First-principles data

Formula & Symmetry & System & Theory & Remark & Result \\
\hline
non-crystalline In-Ga oxide of metal composition In:Ga = 1:1 & - & O atom (bonded to 2 In and 1 Ga; 3.70 Å from the defect) at an O vacancy (charge +2; the missing O was bonded to 3 In and 1 Ga; nearest metals In at 2.4 Å, In at 2.5 Å, Ga at 2.7 Å, In at 2.7 Å and Ga at 3.2 Å) & r2SCAN & such values missed their lab check; a learned potential made the glass; the structure isn't a minimum in HSE06 & electric quadrupole coupling constant C_Q of the O-17 nucleus 5.44 MHz; electric field gradient asymmetry parameter 0.18 \\
wurtzite AlN co-doped with 12.5% Mg and 12.5% Zr on the cation sublattice, with the dopants forming complete columns along the c axis & - & free of stress, Al36Mg6Zr6N48 per cell, coherent 180° polarization switching through the hexagonal layered form & HSE06 on r2SCAN+rVV10 geometries & not checked against measurements & polarization reversal barrier 149.6 meV per formula unit \\
otherwise clean Si(001)-2×1, strained by +3.0% in its plane & - & reaction PH2* → PH* + H* (decomposition of an adsorbed fragment; the group's H moves to a surface Si atom that is two bonds from its site, and its P atom bonds to a surface Si atom that is two bonds from its site) at the two atoms of one dimer (Si-PH2 and Si-H), 2.51 nm² cell & RPBE//r2SCAN+rVV10 & r2SCAN+rVV10 missed its lab check on barriers; a bare dimer is flat rather than buckled in some state; a spin crossing wasn't calculated; its electronic state is in doubt; on this stretched face a flat dimer may be lower & Ea,fwd, largest local-minimum-to-saddle rise 1.15 eV \\
ordered Ga0.75Al0.25P & #215 & substitutional Te on the P site (TeP), ordered alloy, at the chemical-potential limit that minimizes the defect formation energy, μ_Te = -0.24 eV and μ_P = -0.4 eV referenced to the elements & r2SCAN with HSE06 band edges + a hydrogenic model with r2SCAN's band mass & not checked against measurements & defect formation energy at the valence band maximum (q = 0) 1.82 eV \\
6-atom manganese cluster on the (111) surface of aluminum & - & most stable three-dimensional or standing geometry & r2SCAN+rVV10 & - & closest Mn···Mn contact within the cluster 2.57 Å; d_min to surface Al 2.57 Å; net spin magnetisation of the cluster by Hirshfeld partitioning 8.5 μB; adhesion energy relative to the free cluster frozen in its supported geometry (positive = bound) 9.25 eV \\
bulk Ni & Fm-3m & etch reaction Ni(s) + 2 HCOOH(g) → Ni(HCOO)2(g) + H2(g) & rev-vdW-DF2//r2SCAN+rVV10 & only r2SCAN+rVV10 has a lab check's verdict; another spin state is close in energy & overall ΔE per removed atom 2.10 eV \\
β-Si3N4(0001) surface terminated with 6.0 NH2 and 6.0 NH per nm² & - & band of the rock of NH2 bonded to Si (mixed with the antisymmetric Si-N stretch of NH bonded to two Si; the 3rd highest in wavenumber of 3 such; one mode per cell) at the reacting site before the step N-H* + N-Hf(NH2)3* → (N)2Hf(NH2)2* + NH3 (earlier: HfCl4 binds at N-H and loses Cl as HCl, then NH3 replaces the grafted group's Cl with NH2, releasing HCl (three times)), 1.5 nm² per periodic cell & rev-vdW-DF2 & not checked against measurements; less sure, as it couples to atoms that were held & infrared band strength per cell for out-of-plane polarisation 3.9 km/mol \\
S adsorbed on clean Rh(100), coverage 0.9 nm⁻² & - & 1.15 nm² slab cell & RPBE//r2SCAN+rVV10 & r2SCAN+rVV10 missed its lab check on level shifts & electronic work function 4.96 eV; work-function difference, modified minus unmodified surface 0.04 eV \\